Calculated properties

HSE predicts that Ag substituting for Zn in ZnAl2Se3Te in P1 (1 in 5) has a theoretical maximum gap around the Fermi energy of 2.193 eV, a theoretical electronic gap between occupied and empty levels of 0.482 eV, a total spin magnetic moment of the cell of 1 μ_B and a highest spin moment of any atom of 0.336 μ_B.
PET-OMat-S (machine-learned potential) gives double perovskite MnCoY2O6 a mean atomic volume of 11.3 Å³/atom.